Q: What does rigid-ion Morse (force field) give for a (100) slab of tetragonal SrCaTi2O6 [I-42m, #121] (10.8 Å thin film)?
A: The E_surf is 1.58 J/m2.

Task: estimate the r2SCAN meta-GGA result for a (11-20) slab of hexagonal VMoN2 [P-6m2, #187] (5.6 Å thin film).
Answer: E_surf 2.50 J/m2

Q: What does PET-MAD-S 1.6 (machine-learned potential) give for a (100) slab of tetragonal RuCuAl4 [I422, #97] (11.9 Å thin film)?
A: The E_surf is 2.00 J/m2.

Q: What does PBEsol+D3(BJ) give for a (100) slab of orthorhombic ordered InP0.6Sb0.4 [Imm2, #44] (6.5 Å thin film) (remark: doubtful: it includes the strain energy of another functional's geometry)?
A: The E_surf is 0.83 J/m2.

Q: What does PET-OMat-S (machine-learned potential) give for a (110) slab of orthorhombic ordered NiGe0.5Si0.5 [Pmm2, #25] (9.1 Å thin film)?
A: The E_surf is 0.79 J/m2.

Task: estimate the PET-MAD-S 1.6 (machine-learned potential) result for a (100) slab of monoclinic PtCu [C2/m, #12] (10.6 Å thin film).
Answer: E_surf 1.99 J/m2

Task: estimate the DFT (PBEsol) result for a (11-20) slab of rhombohedral Hg2AsI [R3m, #160] (4.5 Å thin film).
Answer: E_surf 0.08 J/m2

Task: estimate the DFT (PBEsol) result for the (100) surface of TlGaTe2 [I4/mcm] (4.2 Å film).
Answer: E_surf 0.25 J/m2

Task: estimate the MACE-MPA-0 (machine-learned potential) result for a (001) slab of marcasite chromium diantimonide (6.3 Å thin film).
Answer: E_surf 0.68 J/m2

Q: What does PET-OMat-S (machine-learned potential) give for a (001) slab of rocksalt cesium iodide (7.6 Å thin film)?
A: The E_surf is 0.06 J/m2.

Task: estimate the DFT (PBE) result for a (11-20) slab of rhombohedral Cd5S3SeTe [R3m, #160] (4.2 Å thin film) (remark: doubtful: it includes the strain energy of another functional's geometry).
Answer: E_surf 0.26 J/m2

Q: What does PET-OMAD-S (machine-learned potential) give for a (11-20) slab of hexagonal HfLiGa [P-6m2, #187] (8.8 Å thin film)?
A: The E_surf is 1.33 J/m2.

Q: What does WC give for a (110) slab of orthorhombic PtNiGeSi [Pmm2, #25] (9.5 Å thin film) (remark: doubtful: it includes the strain energy of another functional's geometry)?
A: The E_surf is 0.73 J/m2.

Q: What does DFT (PBEsol) give for a (001) slab of rocksalt lanthanum monosulfide (5.8 Å thin film)?
A: The E_surf is 0.66 J/m2.

Q: What does DFT (PBE) give for a (10-10) slab of trigonal Na3Cl2I [P-3m1, #164] (11.0 Å thin film)?
A: The E_surf is 0.34 J/m2.

Q: What does DFT (PBE) give for a (110) slab of niobium (14.0 Å thin film)?
A: The E_surf is 2.07 J/m2.
Experiment gives Nb (Im-3m) a mean surface energy of 2.1 J/m² (high temperature, near melting point).

Q: What does SevenNet-0 (machine-learned potential) give for a (010) slab of monoclinic NaAgH2F4 [C2/m, #12] (5.3 Å thin film)?
A: The E_surf is 0.22 J/m2.

Task: estimate the DFT (PBE) result for the (010) surface of CaLa5 [C2/m] (3.8 Å film).
Answer: E_surf 0.84 J/m2

Q: What does MACE-MPA-0+D3(BJ) (machine-learned potential) give for a (001) slab of rocksalt yttrium nitride (7.3 Å thin film)?
A: The E_surf is 1.52 J/m2.

Q: What does RPBE give for the (100) surface of HfO2 [P42/nmc] (10.7 Å film) (remark: doubtful: it includes the strain energy of another functional's geometry)?
A: The E_surf is 0.73 J/m2.

Q: What does DFT (PBEsol) give for the (100) surface of Li2CaGeO4 [I-42m] (12.8 Å film)?
A: The E_surf is 1.04 J/m2.

Q: What does DFT (PBE) give for a (010) slab of orthorhombic In2AlAs2Sb [Imm2, #44] (4.3 Å thin film) (remark: doubtful: it includes the strain energy of another functional's geometry)?
A: The E_surf is 0.43 J/m2.

Task: estimate the r²SCAN+D3(BJ) result for the (110) surface of rock-salt TaC [Fm-3m] (7.8 Å film).
Answer: E_surf 3.97 J/m2
Experiment gives TaC (phase not stated) a mean surface energy of 1.29 J/m² (1373 K).

Task: estimate the DFT (PBEsol) result for a (11-20) slab of rhombohedral CoCuSi4 [R-3m, #166] (3.9 Å thin film) (remark: doubtful: it includes the strain energy of another functional's geometry).
Answer: E_surf 1.54 J/m2

Task: estimate the PET-OMat-S (machine-learned potential) result for a (100) slab of orthorhombic CsCNS [Pnma, #62] (4.0 Å thin film).
Answer: E_surf 0.07 J/m2

Q: What does PET-OMAD-S+D3(BJ) (machine-learned potential) give for a (001) slab of scheelite-type zirconium germanate (10.5 Å thin film)?
A: The E_surf is 1.48 J/m2.

Task: estimate the DFT (PBE) result for the (010) surface of Nb2AsP [Pc] (9.6 Å film) (remark: doubtful: it includes the strain energy of another functional's geometry).
Answer: E_surf 1.81 J/m2

Q: What does PET-OMat-S (machine-learned potential) give for a (100) slab of orthorhombic WNb [Cmmm, #65] (6.4 Å thin film)?
A: The E_surf is 3.09 J/m2.

Q: What does MACE-MPA-0 (machine-learned potential) give for the (100) surface of Nb3B2 [P4/mbm] (9.2 Å film)?
A: The E_surf is 2.65 J/m2.

Task: estimate the DFT (PBE) result for a (10-10) slab of hexagonal Sc2Al [P63/mmc, #194] (12.7 Å thin film).
Answer: E_surf 1.42 J/m2

Q: What does DFT (PBE) give for a (110) slab of half-Heusler MnNiAs (6.0 Å thin film)?
A: The E_surf is 1.29 J/m2.

Q: What does PBEsol+D3(BJ) give for the (11-20) surface of Cd3SSeTe [P3m1] (6.6 Å film) (remark: doubtful: it includes the strain energy of another functional's geometry)?
A: The E_surf is 0.51 J/m2.